r²SCAN+U run on SrMnGeO5 (C2/c) finished: formation energy per atom = -2.3 eV per atom
r²SCAN run on VMo3N4 (P6_3mc) finished: formation energy per atom = -0.7 eV per atom
r²SCAN run on Rh3Sn (Pm-3m) finished: formation energy per atom = -0.2 eV per atom
r²SCAN+rVV10 run on CaBi(PO4)Cl2 (P-1) finished: formation energy per atom = -2.3 eV per atom
r²SCAN+rVV10 run on CuAuO(SeO3) (P-1) finished: formation energy per atom = -0.6 eV per atom
r²SCAN run on Cu2SiO3 (C2) finished: formation energy per atom = -1.7 eV per atom
r²SCAN run on Ag3ScGeO5 (C2/m) finished: formation energy per atom = -1.6 eV per atom
r²SCAN run on TiMnP (Pnma) finished: formation energy per atom = -1.1 eV per atom
r²SCAN+rVV10 run on YAgTa2Te6 (Cm) finished: formation energy per atom = -0.5 eV per atom
r²SCAN run on SrZnS2 (P2_1/c) finished: formation energy per atom = -1.6 eV per atom
r²SCAN+rVV10 run on RhNb2O7 (Pnma) finished: formation energy per atom = -2.3 eV per atom
r²SCAN+rVV10 run on SnCF8 (P-42m) finished: formation energy per atom = -2.3 eV per atom